Simulation summary

## GaAs, Si substitutional on Ga (SiGa), in the q = +1 charge state
r²SCAN results
remark: such values missed their lab check; one k-point can split like atoms by about 0.3 eV
initial-state As 3d core-level binding-energy shift relative to the perfect crystal, averaged over 4 atoms 2.4 Å from the defect center: 0.58 eV